First-principles data

DFT-PBEsol gives a neutral Al vacancy in MoAlB MAB phase (space group Cmcm) (30-atom cell, from the pure elements) a defect formation energy of 1.42 eV.
PET-MAD-S 1.6 (machine-learned potential) gives the (110) surface of Ru₂NbTi (space group Fm3̄m, no. 225) (6.6 Å thick layer) a surface energy of 2.44 J/m2.